1. CH2CHCHCH adsorbate on Ru(10-11): rev-vdW-DF2 closest C(ads)–Ru(surf) contact 2.04 Å, longest intra-adsorbate C-H bond length 1.13 Å, longest C-C bond length in the adsorbate 1.47 Å